Calculated properties

When ScFeO3 in Amm2, no. 38 is calculated with HSE06 (remark: not the ground state), the formation energy per atom is -2.69 eV/atom.